Calculated properties

Q: What does HSE06 on r²SCAN geometries give for a Ga atom (bonded to 4 O; 3.37 Å from the defect) at an O vacancy holding one H (charge -1; as H on metal; the missing O was bonded to 1 In and 2 Zn; nearest metals Zn at 1.2 Å, In at 1.9 Å, Zn at 2.1 Å, Ga at 3.1 Å and Zn at 3.7 Å) in amorphous InGaZnO4 of low density (5.53 g/cm³) (remark: such values missed their lab check; a learned potential made the glass; metals trap two of the electrons, and in HSE06 such forms are almost never as stable as charge +1; includes a lasting rearrangement of the glass; the sign means little, as η is near 1)?
A: The gallium-71 quadrupolar coupling C_Q is -20.5 MHz.

Q: What does DFT-r2SCAN give for a Ga atom (bonded to 5 O; to 6 O without the defect; 2.90 Å from the defect) at interstitial H (charge -1; as a hydroxyl; nearest metals Ga at 2.6 Å, Ga at 2.6 Å, Ga at 2.8 Å, Ga at 2.8 Å and Ga at 2.9 Å) in Ga2O3 with an amorphous structure (remark: such values missed their lab check; a learned potential made the glass; metals trap two of the electrons, and in HSE06 such forms are almost never as stable as charge +1)?
A: The gallium-71 quadrupolar coupling C_Q is -26.0 MHz and the electric-field-gradient (EFG) asymmetry η is 0.08.